Sn_i in amorphous W4N, relaxed from the largest voids, mean over sites; PBEsol on r²SCAN geometries (remark: the same calculation in r2SCAN missed its lab check; a learned potential made the glass; other atoms move most in some hops; single hops understate the barrier to diffusion); lowest hopping barrier (single jump): 2.26 eV; dissolution energy at the saddle point of the lowest-barrier hop, relative to bulk Sn: 4.18 eV
Si46N32C26H28 model of a-SiCN:H at 21 at% H, over 5 cells of 132 atoms; r²SCAN on r²SCAN+rVV10 geometries (remark: the glass is a bond-switching model; the gap may be that of defects); computed median electronic gap at k = 0 including band tails: 1.92 eV
initially bare Cu(111), after adsorbing 4.6 H per nm², reaction 1/2 H2(g) → H(surface), 0.66 nm² cell; r²SCAN+rVV10 (remark: this method missed its lab check); coverage-averaged reaction energy, 0 → this coverage: -0.37 eV; coverage-averaged reaction energy, 1.5 nm⁻² → this coverage: -0.36 eV
solid-state InBr3, layered structure, space group C2/m, 2 formula units per primitive cell; rev-vdW-DF2 (remark: the volume may be wrong, to judge by measurements); mass density: 4.676 g cm⁻³; unit cell dimension along the unique axis: 11.729 Å; lowest zone-centre optical phonon wavenumber: 50 cm⁻¹
alpha-quartz SiO2 (#154), v(O)–Ge(Si) pair, charge -1, spin 1/2, about C1 symmetry, nucleus: Si with 3 O at 1.64 to 1.66 Å and 1 Ge at 2.62 Å, 2.62 Å from the atom with the most spin; HSE (remark: a lower, rearranged state exists); Voronoi spin population of the atom: 0.336 electrons; integrated s spin density inside the atomic PAW sphere: 0.101 electrons; PAW-sphere p spin population of the atom: 0.092 electrons; atomic d spin population ρd (PAW sphere): 0.007 electrons
pristine Mo(110), reaction MoCl5 → MoCl4* + Cl* at a full inhibitor layer of trimethoxy(propyl)silane (bound by Si(nPr)(OMe)3 → SiC5H13O2* + CH2O* + ½ H2; 2.0 per nm²), less one molecule per cell,, 1.54 nm² cell; optB88-vdW//r²SCAN+rVV10 (remark: not checked against measurements; its electronic state is in doubt); transition-state energy referenced to the reactants at infinite separation: -6.36 eV; activation energy from the adsorbed state: 0.34 eV; ΔE_rxn (separated reactants → adsorbed products): -6.56 eV
amorphous-phase Al3O3N, reaction Al-N + H2O → Al-OH + H-N of one molecule with one Al-N bond, at one 1.88 Å bond picked for a low product, with the attacked Al bonded to 4 O and 1 N, and the leaving N to 4 Al at angles of 89°, 109° and 110° to the bond; r²SCAN+rVV10 (remark: this method missed its lab check on reaction energies; a learned potential made the glass; other bonds change too; the search is unsure in glasses with a metal; the molecule splits at another bond first; the attacked bond doesn't fully break); reaction energy ΔE referenced to the isolated molecule and the bare glass, negative if favorable: -1.28 eV
H-capped (001) face of silicon with 2×1 periodicity, band of the twist of GeH2 bonded to two Si (mixed with the wag of GeH2 bonded to two Si; one mode per cell) at the reacting site before the step H* + H* → H2(g) (with both atoms from the first of two neighbouring top atoms that aren't dimerised (SiH-H and GeH-H); each site atom also has an outer H), 2.4 nm² cell; rev-vdW-DF2 (remark: not checked against measurements); infrared intensity per cell for polarization perpendicular to the surface: 0.0 km/mol
Cu_i in amorphous TiO2, charge +2, mean over cells' lowest sites; r²SCAN (remark: a learned potential made the glass); net atomic charge of Cu from Bader analysis: 1.24 e; net spin magnetization: 1 Bohr magnetons
tetragonal Ru2Al3 intermetallic (#139), F at a vacancy trap on the Al sublattice, the lowest of the inequivalent Al sites, F next to 4 Al and 1 Ru, including the vacancy's formation, F taken from F2 gas, removed Al referred to the pure element; r²SCAN (remark: not checked against measurements); dissolution energy neglecting zero-point vibrations: 1.26 eV; heat of solution with zero-point correction: 1.26 eV
4H-SiC (P63mc), Hf on C's site, 4H polytype, hexagonal (h) C site, charge +2, Hf relaxed off the site, like an interstitial beside a vacancy; PBEsol (partly with r²SCAN force constants) + T-matrix (remark: not checked against measurements; the defect's scattering is probably a little low; a weak resonance can come from the cell's size; from a small supercell, whose images affect the defect strongly); resonance frequency for phonon scattering: 3.2 THz
β-Si3N4, O(i)–O(N) pair, charge -3, on the N site with 3 Si at 1.73 to 1.74 Å, atom: Si with 2 O at 1.76 to 1.78 Å, 3 N at 1.84 to 2.02 Å and 1 Si at 2.34 Å, 1.3 Å from the defect; HSE06 ΔSCF on r²SCAN geometries (remark: such values missed their lab check; the frozen core may make Si's shifts 10 to 20% too large); Si 2p XPS chemical shift relative to the defect-free host: -2.50 eV
layer of Br adatoms on the (111) surface of Rh, 1.01 nm² cell; rev-vdW-DF2 (remark: lies above a mixture of thinner and denser layers in rev-vdW-DF2); E_form per adsorbate (mean, 9.9 nm⁻², Br2(g) reference): -1.36 eV
the gas-phase dissociative ionization e⁻ + RuOF → RuF + O⁺ + 2 e⁻; B2GP-PLYP-D3(BJ)//ωB97X-D3(BJ) (remark: not checked against measurements; a ground state's spin is unsure; spin-contaminated); thermochemical reaction threshold ΔE(0 K): 19.00 eV
bare RuAl (110) substrate, Mo atom (bonded to 6 F, and to Ru of the surface) of intact adsorbed MoF6, coverage 1.00 per nm²; r²SCAN+rVV10 (remark: partly dissociated, with a bond stretched by over 18%; at best metastable, as a reacted form is lower); min. Mo-F bond distance: 1.88 Å; longest Mo–F bond length: 2.26 Å; d(Mo–Ru_surf): 2.30 Å; Δz above the uppermost heavy atom of the adsorbate-free surface: 1.9 Å
Hf2CuSi4 (Cmcm), r2SCAN structure, axes c < a < b; r²SCAN + Boltzmann transport with a constant mean free path (remark: this method missed its lab check; so anisotropic that a polycrystal's value can lie far from the mean); apparent charge-carrier density from the modulus of the mean Hall constant at 295 K: 1.06 ×10²² cm⁻³; Hall mobility per nm of mean free path at 295 K: 2.57 cm²/Vs